DFT results

Q: What does DFT (PBEsol) give for intermetallic TaAu₅ (space group P4/mmm) (remark: doubtful)?
A: The electron-phonon resistivity at 300 K is 11.3 μΩ-cm.

Task: estimate the DFT (r2SCAN) result for HfTaMo4 (space group Cmmm).
Answer: electron-phonon resistivity at 300 K 6.1 μΩ-cm

Q: What does DFT (PBEsol) give for intermetallic YTiRu₂ (space group P4/mmm)?
A: The electron-phonon resistivity at 300 K is 5.9 μΩ-cm.

Q: What does DFT (r2SCAN) give for intermetallic VCuAl (space group I4mm) (on the lattice of TaCuAl) (remark: doubtful)?
A: The electron-phonon resistivity at 300 K is 70.8 μΩ-cm.